Simulation summary

crystal  symmetry  method  polaron mass for holes [m_0]
S4SeSr5  C2/m  r²SCAN+rVV10 and r²SCAN  1.4